Computed values

Compound & Space group & System & Theory & Frequency below which phonons contribute 50% of κL in 100 nm grains [cm-1] & Frequency below which phonons contribute 90% of κL in 100 nm grains [cm-1] \\
\hline
Li5TaO5 (lithium tantalum oxide) & C2/m, No. 12 & at 300 K & DFT (r2SCAN) & 95 & 335 \\
BaBPO5 & P3221 & at 600 K & DFT (r2SCAN) & 102 & 690 \\
Sr7CaPt2O12 & R32 & at 600 K & DFT (r2SCAN) & 67 & 153 \\
Sc2(TeO3)3 & P6_3/m, No. 176 & at 600 K & DFT (r2SCAN) & 33 & 193 \\
BiFe2ScO6 (bismuth iron scandium oxide) & R3, No. 146 & at 600 K & r2SCAN+U & 57 & 256 \\
NiAu2GaO6 & C2/c & at 600 K & r2SCAN+U & 73 & 160 \\
Sr2BiAlSe5 & Cmc21 & at 300 K & r2SCAN+rVV10 & 43 & 140 \\
double perovskite Ca2ScNbO6 & - & at 600 K & DFT (r2SCAN) & 95 & 305 \\
CaFe2O4-type BaHo2O4 & - & at 600 K & DFT (r2SCAN) & 70 & 146 \\
Na2NiO2 (sodium nickel oxide) & Cmc2_1, No. 36 & at 600 K & r2SCAN+U & 121 & 302 \\
Ga2Se2S & Imm2, No. 44 & at 600 K & r2SCAN+rVV10 & 58 & 106 \\
CaNiSi2O6 & C2/c, No. 15 & at 300 K & r2SCAN+U & 120 & 315 \\